DFT results

[GGA-PBEsol] Fe7Al (space group I4/mmm): EPC constant λ for minority-spin electrons = 0.28, λtr (minority spin) = 0.28
[r²SCAN] SrAu4Cd2 (space group I4/mmm): Eliashberg coupling constant λ = 0.33, percentage of the electron-phonon coupling constant λ from the three lowest branches = 26 %, superconducting critical temperature Tc = 0.00 K, superconducting critical temperature Tc (anisotropic calculation) = 0.00 K, electronic specific heat coefficient γ including electron-phonon enhancement = 5.7 mJ/(K² mol of formula units), N(EF) for both spins = 0.26 per eV per atom
[r²SCAN] Ti3Mo3Ge2Si (space group P-62m): Eliashberg coupling constant λ = 1.10, percentage of the electron-phonon coupling constant λ from the three lowest branches = 20 %, superconducting critical temperature Tc = 16 K, superconducting critical temperature Tc (anisotropic calculation) = 16 K, McMillan superconducting critical temperature = 15 K, superconducting transition temperature from the Allen–Dynes formula = 16 K
[PBEsol with spin–orbit coupling] Mg2Pt5B (space group I4mm): Eliashberg coupling constant λ = 0.21, percentage of the electron-phonon coupling constant λ from the three lowest branches = 31 %, superconducting critical temperature Tc = 0.00 K, superconducting critical temperature Tc (anisotropic calculation) = 0.00 K, electronic specific heat coefficient γ including electron-phonon enhancement = 9.2 mJ/(K² mol of formula units), N(EF) for both spins = 0.40 per eV per atom